First-principles data

With DFT-PBE, we obtain for a 2D slab of Hf1 S2 Se1 Sn2 Te3 (+1% in-plane biaxial strain) a mean nearest-neighbor separation of 2.690 Å, a vertical distance between the top and bottom atoms of 3.522 Å, a shortest Sn–neighbor distance in the first coordination shell of 2.601 Å and a largest Sn–ligand distance in the first coordination shell of 3.140 Å.
With DFT-PBEsol, we obtain for yttrium tantalate (P-4m2) (lattice fixed to that of InTaO4) a mean nearest-neighbor separation of 2.082 Å and a mean Y-site bond distance (CN = 4) of 2.163 Å.
With PBE+D3(BJ), we obtain for Nb2WMoS8 (Cm) (-4.5% uniaxial strain along [001], other dimensions held) a mean nearest-neighbor separation of 2.399 Å, a shortest S–neighbor distance in the first coordination shell of 2.381 Å and a largest S–ligand distance in the first coordination shell of 2.438 Å.
Calculations on ordered Mg0.5Zn0.5O (R3m) (+1.6% biaxial strain in (0001), no Poisson relaxation) with DFT-PBEsol yield a mean nearest-neighbor separation of 1.988 Å, a shortest O–neighbor distance in the first coordination shell of 1.985 Å and a largest O–ligand distance in the first coordination shell of 2.008 Å.
With DFT-PBEsol, we obtain for In3GaN3As (Amm2) (+3% shear strain between [001] and [100]) a mean nearest-neighbor separation of 2.120 Å, a shortest In–neighbor distance in the first coordination shell of 2.183 Å and a largest In–ligand distance in the first coordination shell of 2.293 Å.
Calculations on a 2D slab of Ga4 S2 Se1 Te1 (+1% in-plane biaxial strain) with DFT-r2SCAN yield a mean nearest-neighbor separation of 2.439 Å, a vertical distance between the top and bottom atoms of 4.812 Å, a shortest Ga–neighbor distance in the first coordination shell of 2.396 Å and a largest Ga–ligand distance in the first coordination shell of 2.626 Å.
With DFT-r2SCAN, we obtain for a 2D slab of Sb2 Sn1 Te4 (+1.5% in-plane biaxial strain) a mean nearest-neighbor separation of 3.082 Å, a vertical distance between the top and bottom atoms of 10.94 Å, a shortest Sb–neighbor distance in the first coordination shell of 3.021 Å and a largest Sb–ligand distance in the first coordination shell of 3.217 Å.
Calculations on Ni3C (Pnma) (+3.6% uniaxial strain along [001], other dimensions held) with DFT-r2SCAN yield a mean nearest-neighbor separation of 1.939 Å, a shortest Ni–neighbor distance in the first coordination shell of 1.928 Å and a largest Ni–ligand distance in the first coordination shell of 1.993 Å.
With DFT-PBEsol, we obtain for ordered Sc0.75Ga0.25N (R-3m) (+2.25% [11-20] uniaxial strain, lateral dimensions fixed) a mean nearest-neighbor separation of 2.196 Å, a shortest Sc–neighbor distance in the first coordination shell of 2.216 Å and a largest Sc–ligand distance in the first coordination shell of 2.253 Å.
Calculations on In3AlSb4 (R3m) (+4.5% biaxial strain in the (0001) plane, other dimensions held) with DFT-PBEsol yield a mean nearest-neighbor separation of 2.825 Å, a shortest Sb–neighbor distance in the first coordination shell of 2.706 Å and a largest Sb–ligand distance in the first coordination shell of 2.896 Å.
With DFT-PBE, we obtain for Ga1 Ir2 Pb1 (P-6m2) (lattice fixed to that of Ir2GaSb) a mean nearest-neighbor separation of 2.596 Å and a mean Pb-site bond distance (CN = 6) of 2.709 Å.
Calculations on Se3 Sn1 Tl2 (P-1) (lattice fixed to that of K2SnSe3) with DFT-PBEsol yield a mean nearest-neighbor separation of 2.747 Å and an avg. 1NN shell distance (Tl site) of 3.643 Å.
Calculations on Hf1 S4 W1 (P-3m1) (lattice fixed to that of WMoS4) with r²SCAN+D3(BJ) yield a mean nearest-neighbor separation of 2.432 Å and a mean Hf-site bond distance (CN = 6) of 2.462 Å.
With DFT-PBEsol, we obtain for Li2PdIn (F-43m) (+2.25% uniaxial strain along [111], other dimensions held) a mean nearest-neighbor separation of 2.734 Å, a shortest Pd–neighbor distance in the first coordination shell of 2.731 Å and a largest Pd–ligand distance in the first coordination shell of 2.809 Å.
With DFT-r2SCAN, we obtain for B1 indium nitride (+1.5% [001] uniaxial strain, lateral dimensions fixed) a mean nearest-neighbor separation of 2.331 Å, a shortest N–neighbor distance in the first coordination shell of 2.331 Å and a largest N–ligand distance in the first coordination shell of 2.366 Å.
With DFT-r2SCAN, we obtain for PbCdSeTe (R3m) (+3% uniaxial strain along [11-20], other dimensions held) a mean nearest-neighbor separation of 2.973 Å, a shortest Pb–neighbor distance in the first coordination shell of 3.104 Å and a largest Pb–ligand distance in the first coordination shell of 3.263 Å.
Calculations on Hf2 S8 Ti1 Zr1 (P2/m) (+4.5% [010] uniaxial strain, lateral dimensions fixed) with PBE+D3(BJ) yield a mean nearest-neighbor separation of 2.502 Å, a shortest Zr–neighbor distance in the first coordination shell of 2.558 Å and a largest Zr–ligand distance in the first coordination shell of 2.574 Å.
With DFT-r2SCAN, we obtain for Pd3 Pt1 Si4 (R3) (lattice fixed to that of PtNi3Si4) a mean nearest-neighbor separation of 2.401 Å and a mean Pd-site bond distance (CN = 13) of 2.631 Å.
With PBE+D3(BJ), we obtain for ordered W0.25Mo0.75Se2 (Imm2) (+1.6% biaxial strain in (010), no Poisson relaxation) a mean nearest-neighbor separation of 2.540 Å, a shortest W–neighbor distance in the first coordination shell of 2.539 Å and a largest W–ligand distance in the first coordination shell of 2.545 Å.
With DFT-PBEsol, we obtain for Cd1 Ge2 O6 Zn1 (R3) (lattice fixed to that of CdZnSn2O6) a mean nearest-neighbor separation of 1.985 Å and a mean Ge-site bond distance (CN = 6) of 1.995 Å.
Calculations on Br3 Cl3 Cu2 Rb2 (Cm) (+2% [100] uniaxial strain, lateral dimensions fixed) with DFT-PBEsol yield a mean nearest-neighbor separation of 2.572 Å, a shortest Cl–neighbor distance in the first coordination shell of 2.309 Å and a largest Cl–ligand distance in the first coordination shell of 2.498 Å.
With DFT-PBE, we obtain for Al2 Ga2 N5 Sc1 (C2/m) (lattice fixed to that of ScIn2Al2N5) a mean nearest-neighbor separation of 2.098 Å and a mean Ga-site bond distance (CN = 6) of 2.242 Å.
With DFT-PBEsol, we obtain for a 2D slab of ordered SnS0.5Se0.5 a mean nearest-neighbor separation of 2.628 Å, a vertical distance between the top and bottom atoms of 2.756 Å, an a of 4.134 Å, a b of 4.229 Å and an avg. 1NN shell distance (Sn site) of 2.827 Å.
With DFT-PBE, we obtain for NiAs-type chromium antimonide (+2% [11-20] uniaxial strain, lateral dimensions fixed) a mean nearest-neighbor separation of 2.762 Å, a shortest Cr–neighbor distance in the first coordination shell of 2.762 Å and a largest Cr–ligand distance in the first coordination shell of 2.941 Å.
Calculations on Be2 Mg1 P2 (P-3m1) (lattice fixed to that of MgBe2As2) with DFT-PBEsol yield a mean nearest-neighbor separation of 2.374 Å and a mean P-site bond distance (CN = 4) of 2.273 Å.
With DFT-PBEsol, we obtain for a 2D slab of Hf1 Nb1 S4 (-2% in-plane biaxial strain) a mean nearest-neighbor separation of 2.465 Å, a vertical distance between the top and bottom atoms of 3.073 Å, a shortest Nb–neighbor distance in the first coordination shell of 2.456 Å and a largest Nb–ligand distance in the first coordination shell of 2.464 Å.
Calculations on In3 Sb1 Te6 (R3m) (lattice fixed to that of Bi3SbTe6) with PBE+D3(BJ) yield a mean nearest-neighbor separation of 2.997 Å and a mean In-site bond distance (CN = 6) of 3.061 Å.
Calculations on ordered In1.5Al0.5O3 (R3) (+4.5% [11-20]/[0001] shear strain) with DFT-PBE yield a mean nearest-neighbor separation of 2.010 Å, a shortest In–neighbor distance in the first coordination shell of 2.107 Å and a largest In–ligand distance in the first coordination shell of 2.358 Å.
Calculations on Ga2AlPAs2 (P3m1) (+1.5% biaxial strain in the (11-20) plane, other dimensions held) with DFT-r2SCAN yield a mean nearest-neighbor separation of 2.431 Å, a shortest Ga–neighbor distance in the first coordination shell of 2.401 Å and a largest Ga–ligand distance in the first coordination shell of 2.479 Å.
With DFT-PBE, we obtain for Lu1 O3 Y1 (R-3c) (lattice fixed to that of LaLuO3) a mean nearest-neighbor separation of 2.208 Å and a mean Y-site bond distance (CN = 3) of 2.200 Å.
With DFT-r2SCAN, we obtain for Al1 Ga1 N1 P1 (Cm) (+1.6% biaxial strain in (001), no Poisson relaxation) a mean nearest-neighbor separation of 2.074 Å, a shortest P–neighbor distance in the first coordination shell of 2.250 Å and a largest P–ligand distance in the first coordination shell of 2.404 Å.
Calculations on Ga2 Lu1 O6 Y1 (Imm2) (lattice fixed to that of LuYAl2O6) with DFT-r2SCAN yield a mean nearest-neighbor separation of 1.951 Å and a mean Ga-site bond distance (CN = 6) of 1.909 Å.